First-principles data

Li₂TaVO₆ (R3), wavelength: 1064 by crystal optics for second-harmonic generation (r2SCAN's bands, shifted to HSE06's gap) → walk-off of the best phase-matched direction at 1064 nm 2.5 degrees, birefringence at 1064 nm 0.109, shortest phase-matched harmonic 479 nm
ordered PbZr₀.₅Ti₀.₅O₃ (R3), wavelength: 1064 by crystal optics for second-harmonic generation (r2SCAN's bands, shifted to HSE06's gap) → walk-off of the best phase-matched direction at 1064 nm 0.7 degrees, birefringence at 1064 nm 0.086, shortest phase-matched harmonic 525 nm
SrZnOSe (P6₃mc), wavelength: 1064 by crystal optics for second-harmonic generation (r2SCAN's bands, shifted to HSE06's gap) → walk-off of the best phase-matched direction at 1064 nm 7.0 degrees, birefringence at 1064 nm 0.223, shortest phase-matched harmonic 401 nm
BaH(BH4) (P63mc), wavelength: 1064 by crystal optics for second-harmonic generation (r2SCAN's bands, shifted to HSE06's gap) → walk-off of the best phase-matched direction at 1064 nm 3.1 degrees, birefringence at 1064 nm 0.092, shortest phase-matched harmonic 387 nm
CaPbTi₂O₆ (Pmm2), wavelength: 1064 by crystal optics for second-harmonic generation (r2SCAN's bands, shifted to HSE06's gap) → walk-off of the best phase-matched direction at 1064 nm 0.4 degrees, birefringence at 1064 nm 0.071, shortest phase-matched harmonic 478 nm
KHg(CO₃)F (P-6), wavelength: 1064 by crystal optics for second-harmonic generation (r2SCAN's bands, shifted to HSE06's gap) → walk-off of the best phase-matched direction at 1064 nm 3.7 degrees, birefringence at 1064 nm 0.107, shortest phase-matched harmonic 402 nm
TlV₃O₈ (Pc), wavelength: 1064 by crystal optics for second-harmonic generation (r2SCAN's bands, shifted to HSE06's gap) → walk-off of the best phase-matched direction at 1064 nm 11.5 degrees, birefringence at 1064 nm 0.332, shortest phase-matched harmonic 448 nm
RbCaIrH₆ (P3m1), wavelength: 1064 by crystal optics for second-harmonic generation (r2SCAN's bands, shifted to HSE06's gap) → walk-off of the best phase-matched direction at 1064 nm 4.8 degrees, birefringence at 1064 nm 0.152, shortest phase-matched harmonic 283 nm
RbPb(CO₃)F (P-6m2), wavelength: 1064 by crystal optics for second-harmonic generation (r2SCAN's bands, shifted to HSE06's gap) → walk-off of the best phase-matched direction at 1064 nm 4.1 degrees, birefringence at 1064 nm 0.129, shortest phase-matched harmonic 312 nm
ZnTiWO₆ (R3), wavelength: 1064 by crystal optics for second-harmonic generation (r2SCAN's bands, shifted to HSE06's gap) → walk-off of the best phase-matched direction at 1064 nm 3.1 degrees, birefringence at 1064 nm 0.120, shortest phase-matched harmonic 438 nm
Rb₂ZnGeO₄ (Cmc2₁), wavelength: 1064 by crystal optics for second-harmonic generation (r2SCAN's bands, shifted to HSE06's gap) → walk-off of the best phase-matched direction at 1064 nm 1.5 degrees, birefringence at 1064 nm 0.044, shortest phase-matched harmonic 365 nm
PbSn(OH)₄ (C2), wavelength: 1064 by crystal optics for second-harmonic generation (r2SCAN+rVV10's bands, shifted to HSE06's gap) → walk-off of the best phase-matched direction at 1064 nm 2.3 degrees, birefringence at 1064 nm 0.093, shortest phase-matched harmonic 407 nm
Li2Tl2SiO4 (I-42m), wavelength: 1064 by crystal optics for second-harmonic generation (r2SCAN's bands, shifted to HSE06's gap) → walk-off of the best phase-matched direction at 1064 nm 1.6 degrees, birefringence at 1064 nm 0.081, shortest phase-matched harmonic 502 nm
SbB₅As₄O₂₀ (I-4), wavelength: 1064 by crystal optics for second-harmonic generation (r2SCAN+rVV10's bands, shifted to HSE06's gap) → walk-off of the best phase-matched direction at 1064 nm 0.5 degrees, birefringence at 1064 nm 0.022, shortest phase-matched harmonic 497 nm